Computed values

We ran GFN1-xTB (tight binding) on AlInPAs in Cm and found that its energy of mixing ΔE_mix (reference states: Al2PAs and In2PAs, both in space group Cm) is -253.8 meV per atom.